First-principles data

1. Mo(110) (clean surface), surface Mo atom (bonded to 10 Mo, and to Br of the adsorbate; level with the adsorbate-free surface's top heavy atom; one of 2 alike) beside intact adsorbed HBr, coverage = 0.89/nm2: r2SCAN+rVV10 (remark: at best metastable, as a reacted form is lower) shortest Mo–Mo bond length 2.67 Å, maximum bond distance r$_{max}$(Mo–Mo) 3.17 Å, Mo(surface)-Br(adsorbate) bond distance 2.77 Å